Q: What does r²SCAN give for an O vacancy in the near-interface region of a SiO2/Si3N4 heterostructure (d = 0.4 Å from interface 1 into a-SiO2, local coordination 2 × Si) (remark: one site in one model; one charge is only metastable; the same calculation in HSE06 missed its lab check)?
A: The (+1/0) charge transition level above the VBM of amorphous Si3N4 is -0.97 eV.

Task: estimate the HSE06 result for the point defect Au_Ge in zinc blende GeSi [F-43m].
Answer: r_min(Au–Si), charge state q = +1 2.38 Å, displacement of Au from the lattice site in charge state +1 0.17 Å, r_min(Au–Si), charge state q = 0 2.37 Å, displacement of Au from the lattice site in charge state 0 0.14 Å, r_min(Au–Si), charge state q = -1 2.36 Å and displacement of Au from the lattice site in charge state -1 0.09 Å